Calculated properties

At the DFT-PBEsol level, AgAlS$_4$Sn (No. 82) shows a mean atomic volume of 23.2 Å³/atom.